DFT results

## La$_{2}$AlRhO$_{6}$ [Fm$\bar{3}$m, #225]
r2SCAN results
electric field gradient (EFG) V$_{zz}$ at lanthanum nuclei: 0.00 ×10²¹ V/m²
electric field gradient (EFG) V$_{zz}$ at aluminum nuclei: 0.00 ×10²¹ V/m²
electric field gradient (EFG) V$_{zz}$ at rhodium nuclei: 0.00 ×10²¹ V/m²
electric field gradient (EFG) V$_{zz}$ at oxygen nuclei: 6.95 ×10²¹ V/m²
electric field gradient asymmetry η at the oxygen nucleus: 0.00
O quadrupolar coupling magnitude: 4.30 MHz

## Cs$_{2}$GaF$_{5}$ [P4/mmm, #123]
r2SCAN results
electric field gradient (EFG) V$_{zz}$ at cesium nuclei: 9.11 ×10²¹ V/m²
electric field gradient asymmetry η at the cesium nucleus: 0.71
Cs quadrupolar coupling magnitude: 0.755 MHz
highest-frequency Cs NQR line: 0.153 MHz
electric field gradient (EFG) V$_{zz}$ at gallium nuclei: 9.15 ×10²¹ V/m²
electric field gradient asymmetry η at the gallium nucleus: 0.00

## Sc2MgRh3 [P4/mmm]
r2SCAN results
electric field gradient (EFG) V$_{zz}$ at scandium nuclei: 0.04 ×10²¹ V/m²
electric field gradient (EFG) V$_{zz}$ at magnesium nuclei: -0.10 ×10²¹ V/m²
electric field gradient asymmetry η at the magnesium nucleus: 0.00
Mg quadrupolar coupling magnitude: 0.460 MHz
highest-frequency Mg NQR line: 0.138 MHz

## suolunite (Ca$_{2}$Si$_{2}$O$_{5}$(OH)$_{2}$·H$_{2}$O)
r2SCAN results
electric field gradient (EFG) V$_{zz}$ at calcium nuclei: -2.75 ×10²¹ V/m²
electric field gradient asymmetry η at the calcium nucleus: 0.30
Ca quadrupolar coupling magnitude: 2.71 MHz
highest-frequency Ca NQR line: 0.576 MHz
electric field gradient (EFG) V$_{zz}$ at silicon nuclei: -3.81 ×10²¹ V/m²
electric field gradient asymmetry η at the silicon nucleus: 0.73

## La$_{2}$Ir$_{4}$GaSn$_{3}$ [P$\bar{4}$m2, #115]
r2SCAN results
electric field gradient (EFG) V$_{zz}$ at lanthanum nuclei: 4.35 ×10²¹ V/m²
electric field gradient asymmetry η at the lanthanum nucleus: 0.12
La quadrupolar coupling magnitude: 21.6 MHz
highest-frequency La NQR line: 4.63 MHz
electric field gradient (EFG) V$_{zz}$ at gallium nuclei: -1.79 ×10²¹ V/m²
electric field gradient asymmetry η at the gallium nucleus: 0.00

## Sc2CoIr [P4/mmm]
r2SCAN results
electric field gradient (EFG) V$_{zz}$ at scandium nuclei: -0.14 ×10²¹ V/m²
electric field gradient asymmetry η at the scandium nucleus: 0.00
Sc quadrupolar coupling magnitude: 0.723 MHz
highest-frequency Sc NQR line: 0.155 MHz
electric field gradient (EFG) V$_{zz}$ at cobalt nuclei: 0.79 ×10²¹ V/m²
electric field gradient asymmetry η at the cobalt nucleus: 0.00

## Fe$_{2}$OsBr$_{8}$ [C2/m, #12]
r2SCAN+U+rVV10 results
electric field gradient (EFG) V$_{zz}$ at iron nuclei: 17.7 ×10²¹ V/m²
electric field gradient asymmetry η at the iron nucleus: 0.45

## SnGeTe2 [Pm]
r2SCAN+rVV10 results
electric field gradient (EFG) V$_{zz}$ at tin nuclei: -0.92 ×10²¹ V/m²
electric field gradient asymmetry η at the tin nucleus: 0.60
electric field gradient (EFG) V$_{zz}$ at germanium nuclei: -2.24 ×10²¹ V/m²
electric field gradient asymmetry η at the germanium nucleus: 0.06
Ge quadrupolar coupling magnitude: 10.6 MHz
highest-frequency Ge NQR line: 1.77 MHz